Rh in P-62m / DFT (r2SCAN) / formation enthalpy: 0.23 eV atom⁻¹
BaPtSe2 in Cmcm / r²SCAN+rVV10 / volume: 28.1 Å^3/atom
LiMg5NbO8 in Immm / hybrid DFT (HSE06) / computed energy band gap: 5.37 eV
BS in P-3c1 / rev-vdW-DF2 / sliding energy barrier: 0.07 meV Å⁻² / sliding energy barrier (higher value if there are two interlayer gaps): 0.07 meV Å⁻²